Calculated properties

Within HSE06 with spin-orbit coupling, PtSnSe (space group P213) is found to have a difference between the direct and fundamental band gaps (HSE06+SOC) of 0.34 eV and a SOC-induced band gap narrowing (HSE06) of 0.00 eV. Within HSE06 with spin-orbit coupling, Tl2O (space group Fd-3m, #227) is found to have a difference between the direct and fundamental band gaps (HSE06+SOC) of 0.36 eV and a SOC-induced band gap narrowing (HSE06) of 0.09 eV.